First-principles data

At the r2SCAN meta-GGA level, a neutral missing In atom in chalcopyrite In0.5Ga0.5P (In-rich) (remark: ends as P on In's site beside a vacancy of P) shows a change in total magnetic moment of 1 μB.
At the r2SCAN meta-GGA level, a neutral missing Nb atom in hexagonal MnNb3Se6 (P6322, hexagonal) (site 4f at 1/3 2/3 0.0, Nb-rich) (remark: ends as Mn on Nb's site beside a vacancy of Mn) shows a change in total magnetic moment of -2.7 μB.
According to r2SCAN meta-GGA, a neutral missing Ta atom in C15 TaV2 (Fd-3m, cubic) (Ta-rich) (remark: ends as V on Ta's site beside a vacancy of V) has a change in total magnetic moment of 0.3 μB.
At the r2SCAN meta-GGA level, a neutral missing Ru atom in monoclinic AlRuO4 (P21/c, monoclinic) (Ru-rich) (remark: ends as Al on Ru's site, 4.5 Å from a vacancy of Al) shows a change in total magnetic moment of 4 μB.
According to r2SCAN meta-GGA, a neutral missing Hg atom in tetragonal Ag2HgGeS4 (I-42m, tetragonal) (Hg-rich) (remark: ends as Ag on Hg's site beside a vacancy of Ag) has a change in total magnetic moment of 0.0 μB.
At the r2SCAN meta-GGA level, a neutral missing Mn atom in orthorhombic WMn2B4 (Immm, orthorhombic) (Mn-rich) (remark: ends as W on Mn's site beside a vacancy of W) shows a change in total magnetic moment of 0.7 μB.
According to r2SCAN meta-GGA, a neutral missing vanadium atom in cubic Ti7VN8 (Fm-3m, cubic) (V-rich) (remark: ends as Ti on V's site, 4.2 Å from a vacancy of Ti) has a change in total magnetic moment of -0.7 μB.
At the r2SCAN meta-GGA level, a neutral Si vacancy in black dioptase (CuSiO3) (R-3) (Si-rich) (remark: ends as another defect, in which one Cu atom has moved into the empty site) shows a change in total magnetic moment of 2 μB.
At the r2SCAN meta-GGA level, a neutral Si vacancy in Cu5Si2S7 (Cc) (site 4a at 0.14 0.17 0.71, Si-rich) (remark: ends as Cu on Si's site beside a vacancy of Cu) shows a change in total magnetic moment of 0.0 μB.
According to r2SCAN+rVV10, a neutral missing B atom in hexagonal Ba3SbBO3 (P63/mmc, hexagonal) (B-rich) (remark: ends as another defect, in which one Sb atom has left its own site and ends 1.3 Å from the empty one) has a change in total magnetic moment of 1 μB.
At the r2SCAN meta-GGA level, a neutral missing Sn atom in full-Heusler ScPd2Sn (Sn-rich) (remark: ends as Pd on Sn's site beside a vacancy of Pd) shows a change in total magnetic moment of 0.0 μB.
At the r2SCAN meta-GGA level, a neutral missing Sc atom in orthorhombic YScO3 (Pnma, orthorhombic) (Sc-rich) (remark: ends as Y on Sc's site beside a vacancy of Y) shows a change in total magnetic moment of 1 μB.
At the r2SCAN meta-GGA level, a neutral Ag vacancy in Zr5Os4Ag (P4/mmm) (Ag-rich) (remark: ends as Os on Ag's site beside a vacancy of Os) shows a change in total magnetic moment of 0.0 μB.